ScHfTi2Sb2 [No. 107], (100)-oriented surface, t_film = 7.9 Å
functional: HSE06
calculated electronic band gap: 0.00 eV

Mg3VRh4 [No. 166], (10-10)-oriented surface, t_film = 6.2 Å
functional: PBEsol
work function Φ: 4.11 eV

MgLa3O [No. 221], neutral magnesium on the lanthanum site, pure-element reservoirs, 40-atom supercell
functional: r²SCAN
remark: doubtful
defect formation energy: 0.96 eV

CuAl3 [No. 166], (11-20)-oriented surface, t_film = 4.2 Å
functional: HSE06
calculated electronic band gap: 0.00 eV